Task: estimate the PET-MAD (a learned potential) result for the O/Pd(111) system after a total O<sub>2</sub> exposure of 1 L at T = 700 K.
Answer: differential adsorption energy of atomic oxygen at the coverage reached -2.23 eV and average O adsorption energy -2.21 eV

Q: What does r2SCAN (VASP) give for the O/Zr(0001) system after a total O<sub>2</sub> exposure of 30 L at T = 300 K?
A: The differential adsorption energy of atomic oxygen at the coverage reached is -6.12 eV and the average O adsorption energy is -6.20 eV.

Task: estimate the BEEF-vdW (VASP) result for the O/Ru(0001) system after a total O<sub>2</sub> exposure of 30 L at T = 200 K.
Answer: differential adsorption energy of atomic oxygen at the coverage reached -1.76 eV and average O adsorption energy -2.16 eV

Task: estimate the BEEF-vdW (VASP) result for oxygen on Nb(110), after 3 L of O2 at 350 K.
Answer: differential adsorption energy of atomic oxygen at the coverage reached -4.29 eV and average O adsorption energy -4.49 eV

Task: estimate the r2SCAN (VASP, hop ceiling: 8) result for the O/Rh(111) system after a total O<sub>2</sub> exposure of 1000 L at T = 250 K.
Answer: differential adsorption energy of atomic oxygen at the coverage reached -1.55 eV and average O adsorption energy -1.85 eV

Q: What does BEEF-vdW (VASP) give for the O/Os(0001) system after a total O<sub>2</sub> exposure of 1.38 L at T = 350 K?
A: The differential adsorption energy of atomic oxygen at the coverage reached is -1.95 eV and the average O adsorption energy is -2.34 eV.

Task: estimate the the mean of r2SCAN and BEEF-vdW result for oxygen on a monolayer of Ru on Re(0001), after 1000 L of O2 at 250 K (remark: a saddle wasn't confirmed).
Answer: differential adsorption energy of atomic oxygen at the coverage reached -1.99 eV and average O adsorption energy -2.35 eV

Task: estimate the BEEF-vdW (VASP) result for the O/Pt(111) system after a total O<sub>2</sub> exposure of 3 L at T = 350 K.
Answer: differential adsorption energy of atomic oxygen at the coverage reached -0.95 eV and average O adsorption energy -0.95 eV

Q: What does BEEF-vdW (VASP) give for the O/Mo(110) system after a total O<sub>2</sub> exposure of 1000 L at T = 250 K?
A: The differential adsorption energy of atomic oxygen at the coverage reached is -3.06 eV and the average O adsorption energy is -3.61 eV.

Task: estimate the the mean of r2SCAN and BEEF-vdW result for the O/Ti(0001) system after a total O<sub>2</sub> exposure of 300 L at T = 600 K (remark: a bulk oxide is more stable).
Answer: differential adsorption energy of atomic oxygen at the coverage reached -4.48 eV and average O adsorption energy -5.47 eV

Task: estimate the BEEF-vdW (VASP) result for oxygen on W(110), after 1.35 L of O2 at 350 K.
Answer: differential adsorption energy of atomic oxygen at the coverage reached -3.92 eV and average O adsorption energy -3.97 eV

Q: What does r2SCAN (VASP) give for the O/Ni(111) system after a total O<sub>2</sub> exposure of 50 L at T = 300 K?
A: The differential adsorption energy of atomic oxygen at the coverage reached is -1.40 eV and the average O adsorption energy is -2.24 eV.